Compound, Case, Method, Remark, Result
"BSG (Si30B8O72, B:Si = 4:15)", "reaction B-O + NH3 → B-NH2 + H-O of one molecule with one B-O bond, at one 1.37 Å bond picked for a low transition state, with the attacked B bonded to 3 O, and the leaving O to 1 B and 1 Si at an angle of 124° to the bond, with the molecule beside it, before it reacts", r²SCAN+rVV10, the glass is a bond-switching model, distance from the attacked B to the leaving O 1.45 Å; distance from the attacked B to the molecule's N 1.64 Å; distance from the molecule's N to the transferred H 1.03 Å; distance from the leaving O to the transferred H 2.55 Å
B- and P-doped silica glass with B:P:Si = 3:2:14 (simulated as Si28B6P4O75), "reaction B-O + HCl → B-Cl + H-O of one molecule with one B-O bond, at one 1.35 Å bond picked for a low product, with the attacked B bonded to 3 O, and the leaving O to 1 B and 1 Si at an angle of 134° to the bond, in the product", r²SCAN+rVV10, the glass is a bond-switching model; the attacked bond doesn't fully break, distance from the attacked B to the leaving O 1.56 Å; distance from the attacked B to the molecule's Cl 1.90 Å; distance from the molecule's Cl to the transferred H 3.62 Å; distance from the leaving O to the transferred H 1.07 Å